Calculated properties

According to GGA-PBEsol, a V_Se⁰ center (next to 1 Cd and 3 Zn) in CdZn2Se2Te (#8) (36-atom cell, from the pure elements) has an E_f of 3.09 eV. According to HSE, a neutral Mg vacancy (next to 1 Ca, 10 Mg and 1 Zr) in CaMg14Zr (P-6m2) (32-atom cell, from the pure elements) (remark: doubtful: it includes the strain energy of another functional's geometry) has an E_f of 0.59 eV.